Simulation summary

formula  symmetry  case  method  remark  result  lab value
Ta  Im-3m  -  LDA  -  N(E) within ~0.2 eV of E<sub>F</sub> 1.373 states/eV per atom; ⟨v<sub>F</sub>⟩ 5.901 10⁵ m/s  -
LaScO3  P3m1  -  GGA-PBE  -  electron effective mass m* 1.04 mₑ  -
AgGaBr4  -  sheet  GGA-PBEsol  -  ionisation energy 6.21 eV  -
InBNSb  No. 160  -  GGA-PBEsol  -  unit-cell edge length a 3.617 Å; c-axis length 18.10 Å; calculated density 6.351 g/cm^3; mean NN distance 1.885 Å; minimum first-shell coordination distance d<sub>min</sub> of N 1.514 Å; maximum first-shell N–neighbour separation r<sub>max</sub> 1.514 Å  -
TiSiC<sub>2</sub>  No. 156  [0001] axis strained uniaxially by -2%  GGA-PBE  -  lowest zone-center optical phonon frequency (negative if imaginary) 104.0 1/cm; mean high-frequency relative permittivity 12.51; direction-averaged n(0) 3.537  -
ZrTi2N3  Immm  -3% biaxial strain in the (001) plane  r²SCAN  -  unit-cell edge length a 2.995 Å; b 4.251 Å; c-axis length 9.468 Å; calculated density 6.309 g/cm^3; mean NN distance 2.098 Å; minimum first-shell coordination distance d<sub>min</sub> of N 2.085 Å  -
TiMo<sub>3</sub>  No. 223  -  PET-OMat-S (machine-learned potential)  -  volume per atom 16.0 Å³/atom  -
cubic Sr2Si  Fm-3m  -  GGA-PBE  -  bulk modulus B<sub>0</sub> 29 GPa  -
cubic Laves phase Ir<sub>2</sub>Y  -  (001) biaxial strain, ε<sub>∥</sub> = -1.5%, ε<sub>⊥</sub> = 0  MACE-MPA-0 (machine-learned potential)  -  strain-induced change in total energy 11.83 meV/atom; mean in-plane normal stress in the tension-positive convention -7.241 GPa  -
Co<sub>3</sub>LiNa<sub>2</sub>O<sub>6</sub>  No. 12  biaxial ε<sub>∥</sub> = +1.5%, (001) plane  GGA-PBE  -  volume per atom 9.4 Å³/atom  -
In6GaAlN8  #6  at 12 GPa  GGA-PBE  -  volume per atom 13.7 Å³/atom  -
PtMnTe<sub>2</sub>  No. 51  [100] axis strained uniaxially by +1%  HSE  -  calculated band-gap energy 0.00 eV  -
BeFe5O8  F-43m  -  PBE+U  -  volume per atom 10.2 Å³/atom  -
CrFeNaF<sub>6</sub>  No. 1  -  PBE+U  -  unit-cell edge length a 4.888 Å; b 9.163 Å; c-axis length 9.189 Å  -
Ni<sub>3</sub>Pt<sub>3</sub>CoMn  No. 115  -  r²SCAN  -  magnetic moment per atom 1.18 Bohr magnetons per atom  -
GaInSSe  No. 160  [11-20] axis strained uniaxially by +1.5%  PBE+D3(BJ)  without LO-TO splitting  highest-frequency Γ mode without LO–TO splitting 289 1/cm  -
In<sub>2</sub>SnSe<sub>4</sub>  -  atomically thin sheet  rev-vdW-DF2  -  mean NN distance 2.753 Å; thickness between the outermost atoms 10.20 Å; unit-cell edge length a 4.021 Å; mean distance between the indium site and the 6 closest atoms 2.835 Å  -
ZrHf<sub>9</sub>  No. 187  -  PET-MAD-S 1.6 (machine-learned potential)  -  volume per atom 22.6 Å³/atom  -
scheelite-type NaO<sub>4</sub>I  No. 88  biaxial ε<sub>∥</sub> = +3%, (001) plane  GLLB-SC  doubtful  directional harmonic mean hole mass ⟨1/m<sub>h</sub>*⟩⁻¹ 4.225 mₑ  -
CaH2O2  P-3m1  -0.75% biaxial strain in the (0001) plane  PBE+D3(BJ)  -  unit-cell edge length a 3.561 Å; c-axis length 4.776 Å; calculated density 2.345 g/cm^3; mean NN distance 1.251 Å; minimum first-shell coordination distance d<sub>min</sub> of O 0.973 Å; maximum first-shell O–neighbour separation r<sub>max</sub> 0.973 Å  unstrained CaH2O2 (hexagonal, P-3m1): a = 3.593, c = 4.918 Å (powder, phase in biochar gasified at 600 C, XRD Rietveld refinement), density 2240 kg/m³, or 2.24 g/cm³ (298 K)
BiSbSeTe<sub>2</sub>  No. 11  biaxial ε<sub>∥</sub> = +0.8%, (010) plane  PBE+D3(BJ)  -  volume per atom 31.3 Å³/atom  -
Zn<sub>2</sub>Mg<sub>3</sub>O<sub>5</sub>  No. 166  at a pressure of 2 GPa  GGA-PBEsol  -  calculated band-gap energy 2.25 eV  -
CrTaN<sub>2</sub>  No. 164  with the lattice vectors of TaMoN<sub>2</sub>  GGA-PBE  -  N(E) within ~0.2 eV of E<sub>F</sub> 0.619 states/eV per atom; ⟨v<sub>F</sub>⟩ 2.652 10⁵ m/s; spin polarization near the Fermi level 22.29 %; highest spin magnetic moment among all atomic sites 1.359 μ_B  -
AlGa<sub>5</sub>P<sub>6</sub>  No. 8  -  PET-OMat-S (machine-learned potential)  -  volume per atom 20.9 Å³/atom  -